Calculated properties

1. NaTaSe2 in P6_3/mmc: DFT-r2SCAN computed band gap 0.69 eV
2. AcCl2F in P63/mmc: DFT-HSE06 computed band gap 6.05 eV
3. PbBiTe2Br in P6_3mc: r2SCAN+rVV10 computed band gap 1.50 eV
4. TlScTe2 in R-3m: r2SCAN+rVV10 computed band gap 0.18 eV